Calculations on AuGeLu [P63mc, no. 186] with PBEsol yield a net spin moment of 0.00 μB/atom. With r2SCAN+D4, we obtain for Mo2O8Po [P3m1, no. 156] a net spin moment of 0.00 μB/atom. With r2SCAN, we obtain for Na5O16W4Y [I41/a, no. 88] a net spin moment of 0.00 μB/atom. Calculations on NASICON-type Hf2O12P3Rb with r2SCAN yield a net spin moment of 0.00 μB/atom. With r2SCAN, we obtain for CuSn2 [Pa-3] a net spin moment of 0.00 μB/atom. With rev-vdW-DF2, we obtain for I-copper tungsten selenide a net spin moment of 0.00 μB/atom. Calculations on FLuSe [Pmmn, no. 59] with r2SCAN+D4 yield a net spin moment of 0.00 μB/atom. With HSE06, we obtain for Li4SeTe3Zn2 [Fmm2, no. 42] a net spin moment of 0.00 μB/atom. Calculations on CsLa2Te3 [P-6m2] with BEEF-vdW yield a net spin moment of 0.14 μB/atom. Calculations on In3O4P [P63, no. 173] with r2SCAN+rVV10 yield a net spin moment of 0.00 μB/atom. Calculations on Al5HLi2 [I-4m2, no. 119] with r2SCAN yield a net spin moment of 0.00 μB/atom. With r2SCAN, we obtain for ordered Sc0.5Al0.5N [R-3m, no. 166] a net spin moment of 0.00 μB/atom. Calculations on indium vanadate-V with r2SCAN+rVV10 yield a net spin moment of 0.00 μB/atom. With r2SCAN, we obtain for CsCu4P2 [Cmmm, no. 65] a net spin moment of 0.00 μB/atom. With r2SCAN+rVV10, we obtain for S3TaTl [Pnma, no. 62] a net spin moment of 0.00 μB/atom. Calculations on CaAuZn2P2 [P63/mmc] with PBEsol yield a net spin moment of 0.00 μB/atom. With r2SCAN, we obtain for CsH2O4Ta [P31m, no. 157] a net spin moment of 0.00 μB/atom. Calculations on ordered K0.5Li0.5I [P63/mmc, no. 194] with r2SCAN+rVV10 yield a net spin moment of 0.00 μB/atom. Calculations on cubic BaTiO3 [Pm-3m] with HSE06 yield a net spin moment of 0.00 μB/atom. With PBEsol, we obtain for AgSnZr [P63mc, no. 186] a net spin moment of 0.00 μB/atom. Calculations on CsCl-type Mg0.5Hg0.5 with PBE yield a net spin moment of 0.00 μB/atom. With r2SCAN, we obtain for cubic perovskite F3HgRb a net spin moment of 0.00 μB/atom. With r2SCAN, we obtain for Cs2K2Ta4S11 [C2] a net spin moment of 0.00 μB/atom. With r2SCAN+rVV10, we obtain for H2KPS4 [P21, no. 4] a net spin moment of 0.00 μB/atom.